Relaxed structures from a DFT study of Ga on Al's site near the interface of Al2O3 on cation-terminated In0.5Ga0.5As(001)

They can include metastable forms and reference structures, such as a clean host or a free molecule. Learned potentials proposed many of the starting structures, and made any amorphous part.

A periodic cell (Al57As48Ga29H2In28O98), relaxed in r2SCAN:
262
Lattice="11.849 0 0 0 11.7451 0 0.4268 0.5867 31.418" pbc="T T T"
Ga 9.075 3.112 0.111
In 6.521 5.578 0.086
In 0.475 0.018 0.232
In 6.35 0.18 0.334
In 11.535 6.576 0.289
Ga 9.064 9.35 0.645
Ga 3.041 9.205 0.9
As 4.444 4.618 1.507
As 10.294 4.714 1.636
As 7.598 7.588 1.626
As 1.727 1.726 1.792
As 7.72 1.838 1.756
As 1.68 7.459 1.827
As 4.611 10.709 1.926
As 10.534 10.74 1.954
In 0.102 3.261 3.122
In 5.997 3.348 3.145
Ga 3.283 6.055 3.156
Ga 8.95 6.174 3.172
Ga 3.154 0.408 3.313
Ga 9.076 0.375 3.307
In 6.096 9.001 3.269
In 0.173 9.082 3.314
As 1.776 4.671 4.615
As 4.535 1.833 4.736
As 10.392 1.874 4.733
As 7.635 4.713 4.687
As 4.421 7.634 4.715
As 10.366 7.591 4.683
As 1.787 10.602 4.712
As 7.689 10.56 4.675
In 0.138 0.324 6.144
In 0.177 6.141 6.111
In 6.089 0.278 6.163
Ga 3.089 3.243 6.157
Ga 9.006 3.289 6.187
In 6.05 6.178 6.166
Ga 3.101 9.13 6.19
Ga 9.034 9.098 6.15
As 1.732 1.779 7.636
As 7.659 1.779 7.638
As 4.444 4.708 7.631
As 10.403 4.723 7.635
As 1.72 7.646 7.621
As 7.651 7.657 7.632
As 4.471 10.584 7.65
As 10.387 10.581 7.609
Ga 3.089 0.306 9.097
Ga 9.023 0.298 9.089
In 6.044 3.242 9.103
In 11.969 3.228 9.116
Ga 3.083 6.175 9.08
Ga 9.027 6.19 9.082
In 6.045 9.104 9.123
In 11.955 9.102 9.093
As 10.377 1.748 10.586
As 4.443 1.776 10.571
As 1.702 4.741 10.561
As 7.655 4.731 10.554
As 4.448 7.604 10.574
As 10.376 7.625 10.585
As 1.694 10.586 10.551
As 7.654 10.578 10.568
In 6.078 0.332 12.03
Ga 3.059 3.264 11.996
Ga 9.013 3.259 12.013
Ga 3.031 9.071 11.971
Ga 8.986 9.076 12.031
In 11.961 0.277 12.081
In 6.07 6.171 12.077
In 11.967 6.171 12.091
As 4.42 10.534 13.36
As 7.65 1.845 13.498
As 1.679 1.851 13.484
As 4.431 4.689 13.495
As 10.33 10.515 13.509
As 10.377 4.673 13.552
As 7.668 7.623 13.581
As 1.685 7.682 13.557
Ga 3.089 0.296 14.747
Ga 9.001 0.319 14.898
Ga 3.065 6.154 14.938
In 5.993 9.162 14.91
In 5.98 3.222 15.014
In 11.945 3.241 15.106
Ga 9.026 6.096 15.066
In 11.817 9.019 15.078
As 1.62 10.73 16.215
As 4.504 1.499 16.333
As 7.471 10.789 16.317
As 4.494 7.593 16.399
As 10.38 1.608 16.498
As 7.654 4.571 16.532
As 1.771 4.746 16.49
As 10.38 7.464 16.693
Ga 2.882 9.073 17.433
Ga 8.754 9.134 17.519
Ga 3.063 2.937 17.615
In 6.418 6.466 17.798
In 0.427 0.504 18.026
Ga 8.889 2.843 18.003
O 1.502 8.029 18.177
In 6.084 0.415 18.282
In 0.481 6.208 18.316
O 7.374 8.185 18.41
O 1.613 2.158 18.575
O 7.873 1.505 18.915
O 4.331 3.358 18.932
H 9.649 3.731 19.023
O 2.795 10.036 19.113
O 8.75 10.175 19.15
O 3.36 6.046 19.524
O 4.321 0.714 19.578
Al 1.337 9.002 19.622
O 5.716 10.262 19.683
O 0.727 4.655 19.778
Al 4.575 4.862 19.783
O 6.064 5.856 19.792
Al 7.215 9.32 19.78
O 11.484 9.353 19.881
O 11.674 11.779 19.957
Al 1.151 2.981 20.065
Al 10.197 10.665 20.144
Al 4.035 10.805 20.15
Al 4.381 2.265 20.548
O 11.786 6.987 20.505
Al 8.041 1.476 20.734
O 11.469 2.524 20.812
O 6.29 2.196 20.868
Al 3.099 6.836 21.01
O 2.256 8.339 20.983
O 9.604 0.504 21.119
O 2.606 2.946 21.078
O 7.198 8.227 21.217
Al 0.461 5.536 21.269
O 4.773 4.028 21.36
Al 6.206 6.723 21.367
Al 11.002 8.366 21.381
O 8.577 3.103 21.491
O 9.581 9.604 21.476
Al 11.431 0.868 21.645
O 3.192 10.629 21.814
Al 10.304 3.299 21.943
Al 6.713 3.686 21.887
O 7.358 11.891 21.866
O 2.133 5.678 22.011
O 4.559 6.939 21.997
O 4.319 1.207 22.13
O 10.965 4.922 22.255
O 1.254 0.933 22.377
Al 3.071 4.08 22.434
O 6.941 5.436 22.351
Al 6.002 1.07 22.547
O 9.879 7.405 22.483
Al 8.479 8.56 22.531
Al 2.15 9.265 22.511
O 0.331 9.058 22.574
Al 8.999 11.433 22.779
Al 2.886 12.141 22.776
O 10.876 11.446 23.067
O 11.026 2.298 23.229
O 6.521 2.674 23.322
Al 10.28 6.049 23.514
O 1.597 3.749 23.598
O 4.16 4.746 23.688
O 2.903 8.114 23.661
O 8.543 9.948 23.725
Al 1.048 2.055 23.8
Al 3.803 6.556 23.796
O 8.831 1.139 23.883
O 7.599 7.665 23.863
Al 11.8 10.225 23.884
Al 7.301 5.955 24.038
O 1.787 10.324 24.122
O 8.962 5.146 24.243
O 2.806 1.318 24.308
O 6.169 12.165 24.315
O 11.764 6.39 24.438
Al 7.334 1.737 24.543
Al 1.178 5.125 24.703
Al 10.31 1.599 24.844
O 5.266 6.766 24.761
Al 8.196 8.897 25.149
Al 2.424 8.977 25.139
O 12.093 1.419 25.246
Al 5.029 4.681 25.244
O 6.793 4.762 25.238
O 2.632 5.935 25.245
O 11.013 9.564 25.315
O 6.353 9.507 25.427
O 9.479 7.501 25.575
O 10.195 3.269 25.739
Al 8.502 4.074 25.694
Al 3.692 1.469 25.825
Al 11.417 7.792 25.759
Al 6.055 11.2 25.794
Al 5.401 8.114 25.909
O 7.791 2.458 26.023
O 4.613 3.037 25.958
O 9.733 12.219 26.21
O 1.004 4.318 26.277
O 1.271 8.313 26.262
O 3.749 8.729 26.263
O 4.562 11.806 26.48
O 8.586 9.594 26.783
Al 10.229 10.523 26.83
Al 0.714 1.042 26.881
O 4.498 5.362 26.931
Al 11.382 3.62 26.995
Al 2.589 5.083 26.994
O 2.402 1.419 27.058
Al 9.445 6.515 27.051
O 11.198 6.566 27.06
O 6.555 7.435 27.131
O 12.026 11.202 27.218
O 6.897 11.986 27.181
Al 8.432 1.225 27.326
O 8.702 4.934 27.252
Al 2.593 8.056 27.649
Al 4.814 3.662 27.729
O 11.779 2.181 27.967
O 1.92 6.392 28.025
Al 7.731 8.592 28.101
O 3.039 3.746 28.152
Al 5.571 6.3 28.178
O 10.834 9.343 28.236
Al 5.378 12.158 28.293
O 4.874 2.098 28.48
O 6.213 4.593 28.495
Al 12.095 6.074 28.488
O 8.945 7.298 28.489
O 4.192 7.594 28.465
O 8.458 2.483 28.599
O 11.379 4.474 28.564
O 9.117 11.71 28.552
Al 3.054 1.873 28.668
Al 7.945 4.129 28.738
O 6.334 9.675 28.655
Al 12.191 10.318 28.702
O 1.956 9.473 28.76
O 3.701 11.836 29.052
Al 10.081 8.331 29.501
Al 5.272 8.537 29.499
Al 7.778 10.853 29.463
Al 12.095 3.142 29.592
O 11.475 7.091 29.716
O 8.511 9.279 29.678
O 6.22 7.063 29.773
Al 3.049 10.443 29.786
O 6.435 11.975 29.804
Ga 10.049 0.731 29.941
O 1.767 2.028 29.944
O 11.681 11.521 29.964
O 8.301 4.683 30.444
O 10.666 2.416 30.593
H 4.013 3.645 30.618
O 4.25 9.398 30.598
O 1.024 4.394 30.674
Ga 2.562 3.537 31.101
O 8.707 11.475 31.085
O 10.638 8.813 31.176
O 2.24 10.797 31.301

A periodic cell (Al57As48Ga29H2In28O98), relaxed in r2SCAN:
262
Lattice="11.849 0 0 0 11.7451 0 0.4268 0.5867 31.418" pbc="T T T"
In 6.542 5.641 0.028
In 0.509 0.109 0.082
Ga 9.102 3.161 0.124
O 7.89 10.595 0.125
Ga 2.692 3.324 0.25
In 11.456 6.61 0.278
In 6.154 0.076 0.455
Ga 8.996 9.282 0.848
Ga 2.953 9.168 0.876
As 4.407 4.753 1.527
As 7.667 1.819 1.67
As 10.28 4.728 1.678
As 1.714 1.68 1.838
As 1.574 7.473 1.839
As 7.557 7.477 1.755
As 10.569 10.787 1.887
As 4.458 10.64 2.019
In 0.073 3.226 3.129
In 5.946 3.278 3.09
Ga 9.046 0.372 3.233
Ga 3.127 6.089 3.202
Ga 8.909 6.09 3.257
In 6.03 8.972 3.298
In 0.106 9.124 3.322
Ga 3.036 0.356 3.405
As 1.715 4.641 4.645
As 7.666 10.549 4.638
As 4.489 1.807 4.731
As 10.335 1.847 4.722
As 7.547 4.639 4.702
As 4.361 7.6 4.741
As 10.325 7.584 4.688
As 1.712 10.555 4.8
In 6.065 0.253 6.145
In 0.123 6.134 6.128
Ga 8.987 9.084 6.144
In 11.916 0.319 6.172
Ga 3.065 3.225 6.17
Ga 8.948 3.237 6.192
In 6.003 6.145 6.181
Ga 3.054 9.089 6.236
As 1.696 1.764 7.638
As 10.349 4.694 7.625
As 7.61 7.638 7.626
As 4.446 10.565 7.647
As 10.334 10.556 7.623
As 7.619 1.737 7.654
As 4.409 4.682 7.653
As 1.678 7.608 7.653
Ga 3.06 0.286 9.094
Ga 8.986 0.268 9.108
In 6.016 3.215 9.114
In 11.933 3.217 9.113
Ga 3.051 6.145 9.104
Ga 8.991 6.169 9.078
In 6.016 9.087 9.127
In 11.917 9.086 9.103
As 1.67 10.566 10.548
As 10.352 1.728 10.585
As 4.415 1.75 10.575
As 1.67 4.714 10.572
As 7.63 4.71 10.555
As 4.425 7.583 10.578
As 10.346 7.598 10.585
As 7.625 10.549 10.583
In 6.056 0.315 12.037
Ga 3.037 3.241 12
Ga 8.997 3.243 12.013
Ga 3.011 9.054 11.971
Ga 8.968 9.052 12.036
In 11.944 0.263 12.08
In 6.054 6.154 12.08
In 11.944 6.156 12.096
As 4.401 10.515 13.36
As 1.663 1.833 13.487
As 7.637 1.828 13.495
As 4.419 4.666 13.491
As 10.32 10.495 13.504
As 10.364 4.652 13.554
As 7.659 7.6 13.582
As 1.673 7.662 13.555
Ga 3.08 0.284 14.746
Ga 8.998 0.306 14.891
Ga 3.06 6.135 14.934
In 5.991 9.15 14.9
In 5.974 3.206 15.014
In 11.938 3.228 15.112
Ga 9.023 6.079 15.069
In 11.812 9.004 15.074
As 1.618 10.715 16.207
As 4.504 1.479 16.332
As 7.468 10.778 16.305
As 4.504 7.574 16.384
As 10.376 1.59 16.498
As 7.652 4.553 16.53
As 1.778 4.725 16.489
As 10.386 7.447 16.687
Ga 2.908 9.067 17.408
Ga 8.766 9.127 17.497
Ga 3.079 2.922 17.622
In 6.426 6.457 17.795
In 0.437 0.494 18.018
Ga 8.888 2.832 18.003
O 1.534 8.017 18.15
In 6.096 0.405 18.279
In 0.505 6.2 18.309
O 7.388 8.177 18.39
O 1.632 2.136 18.578
O 7.867 1.505 18.922
O 4.352 3.343 18.935
H 9.655 3.719 19.019
O 2.828 10.036 19.087
O 8.764 10.179 19.12
O 3.386 6.032 19.507
O 4.349 0.712 19.593
Al 1.372 8.999 19.588
O 5.745 10.262 19.672
O 0.749 4.634 19.764
Al 4.598 4.85 19.78
O 6.089 5.842 19.788
Al 7.239 9.311 19.76
O 11.52 9.346 19.835
O 11.685 11.772 19.949
Al 1.174 2.965 20.066
Al 10.214 10.652 20.124
Al 4.06 10.798 20.142
O 11.815 6.969 20.47
Al 4.401 2.257 20.567
Al 8.043 1.483 20.742
O 11.491 2.511 20.816
O 6.303 2.211 20.891
O 2.29 8.329 20.947
Al 3.125 6.823 20.994
O 9.606 0.5 21.109
O 2.626 2.938 21.081
Al 0.488 5.522 21.25
O 7.223 8.221 21.195
Al 11.033 8.35 21.337
O 4.782 4.033 21.367
Al 6.229 6.722 21.358
O 9.616 9.554 21.412
O 8.596 3.105 21.497
Al 11.455 0.852 21.626
O 3.222 10.625 21.798
Al 10.325 3.292 21.941
Al 6.739 3.697 21.903
O 7.375 11.929 21.91
O 2.154 5.669 21.992
O 4.58 6.934 21.982
O 4.334 1.208 22.162
O 10.988 4.916 22.233
O 1.28 0.929 22.378
Al 3.101 4.083 22.43
O 6.958 5.446 22.357
O 9.924 7.398 22.468
Al 8.523 8.56 22.495
O 0.366 9.055 22.524
Al 2.185 9.255 22.47
Al 6.015 1.093 22.598
Al 9.012 11.492 22.798
Al 2.905 12.115 22.809
O 10.895 11.443 23.022
O 11.04 2.323 23.247
O 6.548 2.7 23.352
Al 10.306 6.036 23.49
O 1.635 3.749 23.6
O 2.915 8.103 23.631
O 4.191 4.748 23.694
O 8.579 9.968 23.671
Al 1.07 2.061 23.784
Al 3.839 6.559 23.798
O 7.637 7.69 23.832
Al 11.833 10.227 23.82
O 8.865 1.166 23.941
Al 7.294 5.992 24.047
O 1.818 10.331 24.072
O 8.977 5.179 24.242
O 2.828 1.29 24.349
O 6.194 0.459 24.365
O 11.783 6.365 24.436
Al 7.358 1.774 24.591
Al 1.215 5.112 24.718
O 5.32 6.806 24.723
Al 10.34 1.673 24.896
Al 8.205 8.939 25.097
Al 2.431 8.976 25.098
O 12.12 1.428 25.22
Al 5.068 4.637 25.238
O 6.827 4.78 25.25
O 2.662 5.946 25.243
O 11.044 9.555 25.24
O 6.379 9.539 25.387
O 9.501 7.559 25.558
Al 8.563 4.134 25.71
Al 11.429 7.769 25.708
O 10.267 3.354 25.782
Al 6.095 11.22 25.841
Al 3.721 1.454 25.874
Al 5.426 8.15 25.887
O 4.656 3.015 25.963
O 7.856 2.512 26.057
O 1.272 8.313 26.217
O 3.758 8.742 26.216
O 9.771 0.495 26.268
O 1.068 4.303 26.298
O 4.587 11.788 26.529
O 8.612 9.691 26.7
Al 10.302 10.504 26.708
Al 0.771 1.031 26.828
O 4.556 5.351 26.898
Al 2.647 5.099 27.012
O 11.169 6.551 27.05
O 2.423 1.479 27.114
Al 11.456 3.668 27.083
Al 9.404 6.633 27.055
O 6.593 7.461 27.081
O 12.115 11.165 27.074
O 6.955 12.043 27.195
O 8.747 5.025 27.262
Al 8.468 1.264 27.358
Al 2.631 8.084 27.599
Al 4.877 3.653 27.736
O 11.607 2.073 27.848
O 1.947 6.444 27.98
Al 7.652 8.815 28.035
Al 5.617 6.324 28.129
O 3.123 3.801 28.204
O 10.84 9.428 28.209
Al 5.427 12.093 28.349
O 4.191 7.55 28.415
O 6.083 9.7 28.445
O 4.93 2.08 28.467
O 8.754 2.638 28.547
O 6.278 4.608 28.481
Al 12.137 6.199 28.451
O 8.888 7.444 28.466
Al 0.392 10.377 28.616
Al 8.019 4.212 28.73
O 11.779 4.488 28.687
O 1.99 9.501 28.697
Al 3.096 1.942 28.752
O 9.221 11.982 28.779
O 3.722 11.887 29.138
Ga 10.571 1.385 29.261
Al 5.217 8.557 29.436
Al 10.01 8.457 29.466
O 8.446 9.468 29.535
O 6.211 7.107 29.746
O 11.458 7.174 29.684
Al 3.044 10.461 29.775
Al 8.06 11.123 29.789
O 11.813 11.697 29.762
O 6.517 12.009 29.835
O 1.737 2.125 29.92
Al 0.669 3.543 30.029
O 8.337 4.753 30.442
O 10.926 2.719 30.625
O 4.207 9.372 30.594
H 4.152 3.256 30.695
O 1.524 4.662 31.068
O 10.474 8.803 31.186
O 2.179 10.773 31.272

A periodic cell (Al57As48Ga29H2In28O98), relaxed in r2SCAN:
262
Lattice="11.849 0 0 0 11.7451 0 0.4268 0.5867 31.418" pbc="T T T"
In 6.528 5.753 0.033
Ga 9.006 3.217 0.228
O 1.881 10.28 0.177
O 7.95 10.654 0.169
In 11.456 6.707 0.272
Ga 3.042 3.315 0.403
In 6.164 0.105 0.473
Ga 3.086 9.135 0.945
Ga 9.041 9.331 0.895
As 4.532 4.849 1.652
As 10.314 4.782 1.665
As 1.751 1.732 1.808
As 7.61 1.855 1.754
As 7.609 7.527 1.782
As 10.641 10.865 1.838
As 1.603 7.481 1.865
As 4.555 10.638 2.079
In 0.119 3.267 3.108
Ga 9.084 0.421 3.209
In 5.986 3.318 3.204
Ga 3.122 6.118 3.259
Ga 8.98 6.136 3.272
In 0.167 9.184 3.288
Ga 3.053 0.382 3.372
In 6.112 9.001 3.37
As 10.377 1.887 4.71
As 1.733 4.653 4.682
As 7.619 4.696 4.74
As 10.376 7.655 4.686
As 7.744 10.594 4.667
As 4.486 1.821 4.756
As 4.395 7.632 4.766
As 1.752 10.592 4.802
In 6.098 0.286 6.145
In 0.148 6.179 6.129
In 0.097 0.35 6.162
Ga 3.08 3.235 6.2
Ga 9.001 3.268 6.205
In 6.036 6.174 6.204
Ga 3.088 9.125 6.246
Ga 9.038 9.119 6.17
As 10.389 4.73 7.638
As 7.644 7.671 7.64
As 10.378 10.592 7.64
As 1.711 1.779 7.661
As 7.654 1.768 7.656
As 4.438 4.701 7.662
As 1.71 7.639 7.66
As 4.481 10.597 7.656
Ga 3.086 0.305 9.102
Ga 9.012 0.294 9.112
In 6.044 3.233 9.118
In 11.956 3.243 9.125
Ga 3.077 6.167 9.105
Ga 9.015 6.192 9.085
In 6.04 9.11 9.134
In 11.947 9.108 9.112
As 4.438 1.771 10.581
As 10.371 1.752 10.593
As 1.696 4.736 10.577
As 7.653 4.73 10.56
As 4.448 7.603 10.582
As 10.369 7.621 10.591
As 1.696 10.585 10.559
As 7.649 10.572 10.586
In 6.073 0.329 12.036
Ga 3.056 3.257 12.002
Ga 9.01 3.259 12.017
Ga 3.028 9.065 11.974
Ga 8.984 9.069 12.035
In 11.959 0.278 12.079
In 6.069 6.167 12.079
In 11.961 6.168 12.096
As 4.417 10.527 13.358
As 1.675 1.848 13.485
As 7.649 1.841 13.497
As 4.434 4.679 13.494
As 10.333 10.511 13.504
As 10.378 4.665 13.555
As 7.672 7.612 13.581
As 1.686 7.672 13.558
Ga 3.089 0.292 14.736
Ga 9.003 0.315 14.888
Ga 3.067 6.141 14.932
In 5.997 9.153 14.896
In 5.981 3.211 15.013
In 11.942 3.231 15.109
Ga 9.032 6.088 15.064
In 11.812 9.005 15.067
As 1.621 10.718 16.188
As 4.503 1.486 16.327
As 7.471 10.783 16.3
As 4.508 7.578 16.381
As 10.375 1.598 16.5
As 7.662 4.556 16.525
As 1.781 4.727 16.484
As 10.386 7.453 16.685
Ga 2.904 9.07 17.392
Ga 8.758 9.125 17.489
Ga 3.069 2.92 17.616
In 6.425 6.449 17.782
In 0.434 0.482 17.999
Ga 8.883 2.836 18.004
O 1.526 8.018 18.127
In 6.087 0.405 18.265
In 0.504 6.195 18.298
O 7.382 8.17 18.382
O 1.619 2.127 18.57
O 7.851 1.512 18.921
O 4.344 3.339 18.929
H 9.644 3.711 19.035
O 2.806 10.046 19.07
O 8.743 10.179 19.114
O 3.355 6.018 19.497
O 4.343 0.71 19.59
Al 1.353 9.003 19.56
Al 7.22 9.306 19.748
O 5.724 10.254 19.661
O 0.716 4.614 19.753
Al 4.579 4.848 19.77
O 6.073 5.834 19.777
O 11.494 9.33 19.804
O 11.681 11.753 19.939
Al 1.154 2.951 20.058
Al 10.197 10.642 20.107
Al 4.042 10.797 20.126
O 11.8 6.954 20.45
Al 4.379 2.256 20.555
Al 8.029 1.483 20.736
O 11.48 2.492 20.835
O 6.281 2.213 20.897
O 2.276 8.328 20.914
Al 3.093 6.813 20.981
O 9.596 0.495 21.099
O 2.613 2.927 21.057
Al 0.456 5.505 21.234
O 7.202 8.219 21.186
Al 6.216 6.714 21.342
Al 11.013 8.334 21.31
O 4.757 4.036 21.362
O 9.606 9.548 21.401
O 8.576 3.097 21.505
Al 11.454 0.822 21.602
O 3.198 10.632 21.779
Al 6.722 3.703 21.902
O 7.363 11.941 21.908
Al 10.308 3.272 21.952
O 2.125 5.657 21.983
O 4.559 6.9 21.958
O 4.302 1.218 22.168
O 10.952 4.907 22.219
O 1.254 0.934 22.389
Al 3.09 4.067 22.408
O 6.93 5.448 22.361
O 9.9 7.386 22.441
Al 2.168 9.252 22.436
Al 8.508 8.56 22.482
O 0.348 9.041 22.488
Al 5.989 1.101 22.577
Al 9.005 11.497 22.79
Al 2.876 12.11 22.806
O 10.889 11.443 23.013
O 11.024 2.36 23.295
O 6.509 2.711 23.354
Al 10.24 6.016 23.467
O 1.626 3.732 23.554
O 2.92 8.096 23.574
O 4.177 4.709 23.71
O 8.559 9.976 23.655
Al 1.041 2.057 23.808
Al 3.861 6.548 23.771
O 7.652 7.688 23.826
Al 11.804 10.195 23.795
O 8.867 1.179 23.927
O 1.788 10.307 24.045
Al 7.197 6.013 24.071
O 6.183 0.465 24.343
O 8.92 5.185 24.263
O 2.782 1.255 24.366
O 11.724 6.347 24.41
Al 7.355 1.773 24.555
Al 1.192 5.126 24.617
O 5.366 6.835 24.646
Al 10.319 1.721 24.919
Al 2.396 8.933 25.044
O 2.621 6.001 25.15
Al 8.196 8.938 25.086
Al 5.05 4.464 25.234
O 10.973 9.511 25.184
O 12.096 1.525 25.294
O 6.779 4.741 25.252
O 6.37 9.534 25.359
O 9.459 7.552 25.594
Al 8.522 4.149 25.738
Al 11.371 7.729 25.684
Al 5.422 8.145 25.84
Al 6.066 11.209 25.792
Al 3.653 1.349 25.903
O 10.239 3.401 25.857
O 7.84 2.491 26.036
O 4.56 2.921 26.023
O 3.737 8.681 26.146
O 1.11 4.294 26.191
O 1.215 8.299 26.158
O 9.739 0.494 26.252
O 4.543 11.685 26.493
O 8.575 9.705 26.691
Al 10.27 10.489 26.66
O 4.512 5.289 26.816
Al 0.664 1.006 26.902
Al 2.634 5.171 26.862
O 12.068 11.106 26.922
O 11.111 6.477 27.049
Al 11.547 3.69 27.061
Al 9.344 6.642 27.093
O 6.561 7.479 27.076
O 2.36 1.353 27.163
O 6.931 11.986 27.178
Al 8.415 1.22 27.307
O 8.614 5.061 27.3
Al 2.66 8.023 27.527
Al 4.727 3.557 27.804
O 11.527 2.099 27.901
O 1.914 6.442 27.879
Al 7.594 8.862 28.047
Al 5.567 6.314 28.102
O 2.987 3.953 28.221
O 10.827 9.43 28.164
Al 12.128 6.22 28.439
O 4.185 7.486 28.351
O 5.973 9.762 28.449
Al 0.531 10.188 28.36
Al 5.469 11.804 28.399
O 4.786 1.926 28.471
O 8.597 2.69 28.503
O 6.127 4.572 28.516
O 8.845 7.487 28.492
O 2.022 9.264 28.625
O 12.061 4.467 28.674
Al 3.111 1.391 28.791
Al 7.878 4.28 28.769
O 9.314 12.097 28.817
Ga 10.189 1.935 29.225
O 3.785 11.549 29.166
Al 5.081 8.574 29.423
Al 1.725 3.837 29.512
Al 9.991 8.507 29.451
O 8.436 9.561 29.489
O 0.993 11.352 29.564
O 6.177 7.167 29.723
O 11.434 7.187 29.67
Al 8.177 11.219 29.843
O 6.593 12.03 29.84
O 1.952 2.119 29.893
Al 2.67 10.415 29.903
O 8.242 4.791 30.465
O 3.998 9.246 30.598
O 10.601 2.631 30.813
O 2.119 4.767 30.91
H 4.527 3.083 30.977
O 10.472 8.871 31.155
In 0.981 0.773 31.398
